Simulation summary

YSc2Zr2N5 (space group C2/m)
functional: r2SCAN meta-GGA
relative spread of the superconducting gap over the Fermi surface (r2SCAN, with any SOC correction): 98 %
defect-free London length λ$_{L}$ calculated with r2SCAN, including the spin-orbit correction if any: 43 nm
ξ$_{0}$ (clean limit, r2SCAN + any SOC correction): 839 nm
product λ⟨ω²⟩ of EPC constant and mean square phonon frequency in r2SCAN, with any SOC correction: 858 meV²
ω$_{log}$: 38.9 meV

Nd1 Zn5 (space group P6/mmm, No. 191)
functional: r2SCAN meta-GGA
D$_{calc}$: 7.57 g/cm3
energy above the lowest-energy combination of other phases: -3 meV per atom
density of states at the Fermi energy: 0.32 per eV per atom

MoO3 (space group Ama2)
functional: r²SCAN+rVV10
bulk modulus: 63 GPa

(10$\bar{1}$7) ordered In$_{0.5}$Ga$_{0.5}$S surface (space group P6$_{3}$mc, No. 186)
functional: r²SCAN+rVV10
remark: may be polar
surface energy per unit area: 0.7 J/m²

(20$\bar{1}$) O8 Sn1 Ti3 surface (space group C2/m, No. 12)
functional: r2SCAN meta-GGA
surface energy per unit area: 0.3 J/m²

K1 Ni1 O2 (space group I$\bar{4}$2d, No. 122)
functional: r²SCAN+U
bulk modulus: 65 GPa

In1 P1 Si2 (space group Pmn2$_{1}$, No. 31)
functional: DD-r²SCANH with spin-orbit coupling
calculated band gap: 1.4 eV

AgZn2InTe4 (space group I-42m)
functional: r²SCAN+rVV10
D$_{calc}$: 5.85 g/cm3
energy above the lowest-energy combination of other phases: 10 meV per atom
cohesive energy of the solid: 2.82 eV/atom